Crystal  Space group  Case  Functional  Result  observed
fluorite-type CoSi2  Fm-3m, #225  (111) facet, film thickness 9.3 Å  DFT-r2SCAN  E_vac − E_F 5.34 eV  CoSi2 (Fm-3m): work function 4.4 eV (approximate mid-value of reported values)
TaRe  Cmmm  (100) surface, 7.9 Å film  DFT-PBE  density of states within about 0.2 eV of the Fermi energy 1.037 states/eV per atom  -
AlN  F-43m, #216  (110) facet, film thickness 6.2 Å  DFT-PBEsol  E_vac − E_CBM 3.33 eV  AlN (wurtzite, P63mc): electron affinity 1.9 eV (298 K)
ordered Zr0.5Ti0.5O2  I4_1/a, #88  (001) facet, film thickness 7.8 Å  DFT-PBEsol  E_vac − E_VBM 7.43 eV  -
ordered AlP0.5As0.5  R3m, #160  neutral Al antisite on the P site, in-plane biaxial strain of +4.5%, (0001) orientation (pseudocubic {111}), 28-atom simulation cell  DFT-PBEsol  average outward displacement of the defect's nearest neighbors 0.158 angstrom; maximum change in position of a host atom 0.241 angstrom  -
YScInN3  P3m1, #156  neutral interstitial H, vs. pure elements, 24 atoms/cell  SevenNet-0 (machine-learned potential)  E_form 0.97 eV  -
Li2TaNbO6  R3, #146  neutral Nb vacancy, 40 atoms per supercell  DFT-r2SCAN  total spin moment per cell 5 Bohr magnetons; highest spin moment of any atom 0.877 Bohr magnetons  -
PbCdSSe  P3m1, #156  -  HSE06@PBE  calculated E_g^dir 1.347 eV  -